Computed values

At the r2SCAN+rVV10 and r2SCAN level, thallium vanadium sulfide (I4̄3m, No. 217) shows a max. longitudinal piezo coefficient e of 0.67 C/m², a magnitude of dh of 0.0 pC/N, a max. longitudinal piezo voltage constant g of 333 mV m/N, a highest thickness coupling coefficient k_t² of 6.9 %, a largest effective e31 of a substrate-clamped film of 1.18 C/m² and a maximum energy harvesting figure of merit of 6.8 GPa.

According to r2SCAN, PdSnS (Pca21) has a max. longitudinal piezo coefficient e of 0.31 C/m², a maximum d33 over all directions of 2.7 pC/N, a max. shear d coefficient of 5.5 pC/N, a magnitude of dh of 1.1 pC/N, a max. longitudinal piezo voltage constant g of 8.6 mV m/N and a highest thickness coupling coefficient k_t² of 0.2 %.

According to r2SCAN+U and HSE06, Sr2YCu2FeO7 (Ima2) has a max. longitudinal piezo coefficient e of 0.60 C/m², a maximum d33 over all directions of 2.9 pC/N, a max. shear d coefficient of 4.7 pC/N, a magnitude of dh of 0.8 pC/N, a max. longitudinal piezo voltage constant g of 19.2 mV m/N and a highest thickness coupling coefficient k_t² of 0.9 %.

According to r2SCAN, InAlP2 (P-4m2) has a max. longitudinal piezo coefficient e of 0.02 C/m², a maximum d33 over all directions of 0.2 pC/N, a max. shear d coefficient of 0.6 pC/N, a magnitude of dh of 0.0 pC/N, a max. longitudinal piezo voltage constant g of 2.2 mV m/N and a highest thickness coupling coefficient k_t² of 0.0 %.

According to r2SCAN+U and HSE06, NiGeTaO₆ (P4₂nm, No. 102) has a max. longitudinal piezo coefficient e of 0.47 C/m², a maximum d33 over all directions of 1.9 pC/N, a max. shear d coefficient of 4.6 pC/N, a magnitude of dh of 0.9 pC/N, a max. longitudinal piezo voltage constant g of 12.0 mV m/N and a highest thickness coupling coefficient k_t² of 0.4 %.

According to r2SCAN+U and HSE06, FeV₂Se₄ (Cm, No. 8) has a max. longitudinal piezo coefficient e of 0.62 C/m², a maximum d33 over all directions of 7.2 pC/N, a max. shear d coefficient of 12.6 pC/N, a magnitude of dh of 4.5 pC/N, a max. longitudinal piezo voltage constant g of 41.0 mV m/N and a highest thickness coupling coefficient k_t² of 2.0 %.

At the r2SCAN+rVV10 and r2SCAN level, ZnGaAlTe₄ (I4̄, No. 82) shows a max. longitudinal piezo coefficient e of 0.07 C/m², a maximum d33 over all directions of 1.2 pC/N, a max. shear d coefficient of 3.0 pC/N, a magnitude of dh of 0.0 pC/N, a max. longitudinal piezo voltage constant g of 12.9 mV m/N and a highest thickness coupling coefficient k_t² of 0.1 %.

According to r2SCAN+rVV10 and r2SCAN, Tl₂CdSnTe₄ (I4̄2m, No. 121) has a max. longitudinal piezo coefficient e of 0.22 C/m², a maximum d33 over all directions of 7.1 pC/N, a max. shear d coefficient of 14.6 pC/N, a magnitude of dh of 0.0 pC/N, a max. longitudinal piezo voltage constant g of 28.4 mV m/N and a highest thickness coupling coefficient k_t² of 0.4 %.

At the r2SCAN level, half-Heusler HoNiBi shows a max. longitudinal piezo coefficient e of 0.23 C/m², a maximum d33 over all directions of 2.4 pC/N, a max. shear d coefficient of 4.2 pC/N, a magnitude of dh of 0.0 pC/N, a max. longitudinal piezo voltage constant g of 11.9 mV m/N and a highest thickness coupling coefficient k_t² of 0.2 %.

According to r2SCAN+U and HSE06, MnSc2SnO6 (R3) has a max. longitudinal piezo coefficient e of 0.11 C/m², a maximum d33 over all directions of 1.0 pC/N, a max. shear d coefficient of 2.7 pC/N, a magnitude of dh of 0.9 pC/N, a max. longitudinal piezo voltage constant g of 7.6 mV m/N and a highest thickness coupling coefficient k_t² of 0.0 %.

According to r2SCAN, SnTaV₃O₁₂ (R3c, No. 161) has a max. longitudinal piezo coefficient e of 0.67 C/m² and a magnitude of dh of 2.1 pC/N.

According to r2SCAN+rVV10 and r2SCAN, Sn₂SeS₃ (Cm, No. 8) has a max. longitudinal piezo coefficient e of 0.08 C/m², a maximum d33 over all directions of 2.2 pC/N, a max. shear d coefficient of 4.2 pC/N, a magnitude of dh of 1.4 pC/N, a max. longitudinal piezo voltage constant g of 29.5 mV m/N and a highest thickness coupling coefficient k_t² of 0.1 %.